| formula | system | theory | remark | result |
|---|---|---|---|---|
| amorphous InGaZnO4 | O atom (neighbours Ga at 1.83 Å (which has 5 O), In at 2.08 Å (6 O), In at 2.25 Å (6 O)), defect-free, quenched sample 3, 1 eV broadening, energy scale calibrated to ZnO's measured peak | r2SCAN with half a core hole | such values missed their lab check; a learned potential made the glass | onset of the O K-edge absorption (where the cross-section reaches 0.25 Mb) 531.24 eV; centroid of the O K-edge absorption (over 528 to 548 eV) 538.79 eV; peak energy of the O K-edge absorption (1st of 3 peaks) 534.1 eV; peak energy of the O K-edge absorption (2nd of 3 peaks) 540.0 eV; peak energy of the O K-edge absorption (3rd of 3 peaks) 542.4 eV |
| α-cristobalite SiO<sub>2</sub>(101) surface with 4.9 single silanol groups per nm² | C atom (in C8H19MoN2O; bonded to 3 H and C; one of 6 alike) of the adsorbed product of the step O-Mo(NtBu)2(NMe2)* + H2O → O-Mo(NtBu)2(OH)* + HNMe2 (earlier: Mo(NtBu)2(NMe2)2 binds at O-H and loses NMe2 as HNMe2), at a coverage of 0.61/nm² | r2SCAN+rVV10 | the product may have lower forms | bond length C-H 1.09 Å; bond length C-C 1.53 Å; height above the adsorbate-free surface's top heavy atom 1.6 Å |